DFT results

RbAg2EuTe4 (P4mm)
functional: r2SCAN+rVV10
shear elastic modulus: 17 GPa
tensile modulus: 43 GPa

KMn4AsTe3 (Amm2)
functional: DFT-HSE06
calculated Eg^dir: 2.05 eV